DFT results

TM run on AuIn2 (Fm-3m), -1.5% biaxial strain in the (110) plane finished: density of states within about 0.2 eV of the Fermi energy = 0.327 states/eV per atom, Fermi-surface average of v_F = 11.78 10⁵ m/s, mean in-plane normal stress in the tension-positive convention = -1.577 GPa
HSE06 run on Mn₂FeCoC₄ (I4̄), uniaxial [001] strain of -3.6% finished: total magnetic moment per atom = 0.67 μB/atom